Calculated properties

| formula | space group | system | functional | result |
|---|---|---|---|---|
| tetragonal ScZrN2 | P4/mmm | - | phonons alone in PBEsol, at 300 K | electron mean free path at 300 K 11.6 nm |
| In2Sb4S9 | P-3c1 | (01-11) surface | r2SCAN+rVV10 | E_surf 0.31 J/m² |
| cubic ScPdCu4 | F-43m | - | DFT (r2SCAN) | volume 13.4 Å³/atom |
| orthorhombic ZnGeBiAs | I212121 | - | r2SCAN+rVV10 | K0 56 GPa |